Simulation summary

## gaseous MoCl5(OSiMe3), name: pentachloro(trimethylsiloxo)molybdenum
PBE0-D3(BJ)//ωB97X-D3(BJ) results
remark: not checked against measurements; the ion is at best metastable
adiabatic ionisation potential (AIP): 9.14 eV

## Al3Sc (space group Pm-3m), Ta on Al's site at the coherent twin boundary on (111), a mirror twin
r2SCAN (VASP) results
remark: not checked against measurements
segregation energy at the site closest to the fault plane (negative = bound): -0.009 eV
minimum segregation energy among sites near the fault, negative if attractive: -0.082 eV
change in the fault energy per 1% of sites (of the Al sites, estimated for a dilute random solution): -4.6 mJ/m²

## zinc blende ZnO with Ga on 4.17% of the cation sites and compensating vacancies on 2.08% of the cation sites, stress-free, one quasi-random Zn45Ga2O48 cell
r2SCAN+rVV10 results
mean Bader charge on Zn atoms: 1.28 e
mean Bader charge on Ga atoms: 1.90 e
mean Bader charge on O atoms: -1.28 e

## monoclinic hafnium dioxide (space group #14), niobium–barium complex (Nb_Hf–Ba_Hf), charge 0, spin 1/2, about C1 symmetry, nucleus: Ba with 8 O at 2.41 to 3.27 Å, part of the defect, 4.42 Å from the atom with the most spin
DD-PBE0 on HSE06 geometries results
remark: this charge is never the stable one
quadrupole coupling constant eQV_zz/h of ¹³⁷Ba: -116 MHz
Voronoi atomic spin population ρ: 0.022 electrons